DFT results

GeS₂ in non-crystalline form, reaction S-S + H2O → S-OH + H-S of one molecule with one S-S bond, at a representative 2.06 Å bond whose attacked S binds 1 S and 1 Ge and whose leaving S binds 1 S and 1 Ge at 102° to the bond
functional: r2SCAN+rVV10
remark: this method missed its lab check on reaction energies; a learned potential made the glass
Gibbs energy of reaction Δ_rG (25 °C, all partial pressures 1 bar): 1.05 eV
Gibbs energy of reaction Δ_rG (400 °C, all partial pressures 1 bar): 1.61 eV
Gibbs energy of reaction Δ_rG (900 °C, all partial pressures 1 bar): 2.30 eV